Q: What does PBEsol give for a two-dimensional crystal of ordered TaTe0.5S1.5 (remark: doubtful: the cell and its end members may not have kept one structure)?
A: The E_mix (reference: TaS2 and TaTe2 sheets of the same type) is -8.87 meV atom⁻¹.

Task: estimate the PET-OMat-S (machine-learned potential) result for InAl2P2As (Imm2, #44).
Answer: Debye characteristic temperature from elastic data 376.2 K